Q: What does PBE give for CuAu-ordered AgInS2 (remark: doubtful: it relaxed to a cell whose proportions differ from the given one's by over 8%)?
A: The relative energy E_rel (reference: I-42d ordering) is 9.941 meV atom⁻¹.